Q: What does DFT (PBE) give for Mg2 O3 Zn1 (space group Immm) (remark: without LO-TO splitting)?
A: The top zone-centre optical mode is 476 cm⁻¹.

Q: What does DFT (PBE) give for ordered Cd0.5Zn0.5S (space group P3m1)?
A: The cell volume per atom is 23 Å³ per atom.

Task: estimate the MACE-MPA-0 (machine-learned potential) result for PbAl2TiO6 (space group P4/mmm).
Answer: min. optical phonon freq. at Γ (imag. as negative) -334.3 cm⁻¹

Q: What does MACE-MPA-0 (machine-learned potential) give for Re1 Sc1 Ta1 Zn1 (space group F-43m)?
A: The longitudinal acoustic velocity (polycrystalline average) is 4.621 km s⁻¹, the transverse elastic wave velocity in the polycrystal is 2.329 km s⁻¹ and the θ_D from the mean sound velocity is 306.2 K.

Q: What does DFT (PBEsol) give for a nanosheet of Ga1 S1?
A: The average in-plane Young's modulus Y_2D is 81.56 N/m.

Task: estimate the DFT (PBEsol) result for In1 N3 Sc1 Y1 (space group P3m1).
Answer: bulk modulus B_0 185 GPa

Q: What does DFT (PBEsol) give for ordered Sc0.75Ga0.25N (space group C2/c)?
A: The cell volume per atom is 11 Å³ per atom.

Task: estimate the rVV10 result for Bi1 Ge2 Sb1 Se5 (space group P3m1).
Answer: DOS near E_F (about ±0.2 eV) 0.117 states/eV per atom

Q: What does GW (G0W0 from PBE) give for Mg1 Se1 Sn1 Te1 (space group P3m1)?
A: The calculated smallest direct gap is 0.608 eV.

Q: What does DFT (PBE) give for ScInN2 (space group P4/mmm) (remark: doubtful: it includes the strain energy of another functional's geometry)?
A: The energy difference ΔE with respect to the P2/m ordered configuration is 26.13 meV per atom.

Task: estimate the SevenNet-0 (machine-learned potential) result for Cu1 O2 Zn1 (space group P3m1) (remark: without LO-TO splitting).
Answer: top zone-centre optical mode 445 cm⁻¹

Task: estimate the MACE-MPA-0 (machine-learned potential) result for Al3 Ga1 In3 P7 (space group R3m).
Answer: Voigt–Reuss–Hill shear modulus 36.08 GPa, Hill Young's modulus E_H 94.05 GPa, stiffness matrix element C11 136.9 GPa, stiffness matrix element C12 55.16 GPa, stiffness matrix element C13 46.63 GPa and stiffness matrix element C33 146.7 GPa